Calculated properties

Ca2V2O7 (calcium pyrovanadate) (P-1), uniaxial strain ∥ [010]: +3% / r²SCAN / ε_s 13.9
K2TeBr4I2 (I4/m), (001) in-plane biaxial strain of -1.5% / PBEsol / ε_s 10.0
MgGa2Se2Te2 (C2) / PBEsol / ε_s 11.1
RbHS (rubidium hydrosulfide) (P2_1/m) / PBEsol / ε_s 7.1
Na3AlP2 (Ibam) / r²SCAN+D3(BJ)-ATM / ε_s 13.4
NiSrF6 (R-3m), (11-20) in-plane biaxial strain of -3% / r²SCAN / ε_s 8.7
OsSr2H6 (Fm-3m) / r²SCAN / ε_s 9.6
LiGaS2 (lithium thiogallate) (P-4m2) / PBEsol / ε_s 7.9